rev-vdW-DF2 predicts that CuTa (Pnma) (in the unit cell of TaIr) has a density of states within about 0.2 eV of the Fermi level of 0.975 states/eV per atom. DFT-PBEsol predicts that LiAuNb (Cmme) (at p = 9 GPa) has a calculated band gap of 0.00 eV. AM05 gives TaGe2 (I4/mcm) a density of states within about 0.4 eV of the Fermi level of 0.577 states/eV per atom. SevenNet-0 (machine-learned potential) predicts that V2NbCN2 (Amm2) has a formation energy of -0.73 eV/atom.